Within r2SCAN+rVV10, with faces that a learned potential relaxed and DFT didn't, monoclinic PbHf2SnSe2S4 (P21/c, #14) is found to have an E_f (5 nm NP, from slabs relaxed by MLIP, not DFT) of -1.216 eV/atom.
Sr3IrO6 (Ia-3) was studied in r2SCAN+rVV10, with faces that a learned potential relaxed and DFT didn't, where its E_f (5 nm NP, from slabs relaxed by MLIP, not DFT) equals -2.125 eV/atom.
Within r2SCAN, with faces that a learned potential relaxed and DFT didn't, monoclinic CsTi3O6 (C2/m, #12) is found to have an E_f (5 nm NP, from slabs relaxed by MLIP, not DFT) of -3.041 eV/atom.
Within r2SCAN+U, with faces that a learned potential relaxed and DFT didn't, tetragonal Cu7NiO8 (P4/mmm, #123) (face: (0 0 1)) is found to have an E_f (5 nm NP, from slabs relaxed by MLIP, not DFT) of -0.699 eV/atom.
Within r2SCAN, with faces that a learned potential relaxed and DFT didn't, orthorhombic RbKPdTeO5 (Pmmn, #59) is found to have an E_f (5 nm NP, from slabs relaxed by MLIP, not DFT) of -1.233 eV/atom.
Within r2SCAN, with faces that a learned potential relaxed and DFT didn't, monoclinic CaTi4Sn3O12 (P21/m, #11) is found to have an E_f (5 nm NP, from slabs relaxed by MLIP, not DFT) of -2.638 eV/atom.
KCu4Sn2 (R-3m) was studied in r2SCAN+rVV10, with faces that a learned potential relaxed and DFT didn't, where its E_f (5 nm NP, from slabs relaxed by MLIP, not DFT) equals 0.070 eV/atom.
Ti19Ge4N16 (R-3m) was studied in r2SCAN, with faces that a learned potential relaxed and DFT didn't, where its E_f (5 nm NP, from slabs relaxed by MLIP, not DFT) equals -1.497 eV/atom.
Within r2SCAN, with faces that a learned potential relaxed and DFT didn't, tetragonal NaHf2RuBi2 (P4/mmm, #123) is found to have an E_f (5 nm NP, from slabs relaxed by MLIP, not DFT) of -0.262 eV/atom.
Within r2SCAN, with faces that a learned potential relaxed and DFT didn't, L21 Cu2ZrAl (face: (1 0 0)) is found to have an E_f (5 nm NP, from slabs relaxed by MLIP, not DFT) of -0.153 eV/atom.
tetragonal VPt4 (I4/m, #87) was studied in PBEsol, with faces that a learned potential relaxed and DFT didn't, where its E_f (5 nm NP, from slabs relaxed by MLIP, not DFT) equals -0.089 eV/atom.
tetragonal GaGe3 (I-42d, #122) (face: (0 0 1)) was studied in r2SCAN+rVV10, with faces that a learned potential relaxed and DFT didn't, where its E_f (5 nm NP, from slabs relaxed by MLIP, not DFT) equals 0.220 eV/atom.
orthorhombic Cs4KBiTaO3 (Cmc21, #36) was studied in r2SCAN+rVV10, with faces that a learned potential relaxed and DFT didn't, where its E_f (5 nm NP, from slabs relaxed by MLIP, not DFT) equals -1.536 eV/atom.
Within PBEsol, with faces that a learned potential relaxed and DFT didn't, orthorhombic Nb7VO20 (Immm, #71) is found to have an E_f (5 nm NP, from slabs relaxed by MLIP, not DFT) of -2.546 eV/atom.
GaSn2Sb (I-42d) (face: (0 0 1)) was studied in r2SCAN+rVV10, with faces that a learned potential relaxed and DFT didn't, where its E_f (5 nm NP, from slabs relaxed by MLIP, not DFT) equals 0.152 eV/atom.
Within r2SCAN, with faces that a learned potential relaxed and DFT didn't, trigonal Rb2BaSc9Hf6N18 (P-31m, #162) is found to have an E_f (5 nm NP, from slabs relaxed by MLIP, not DFT) of -1.776 eV/atom.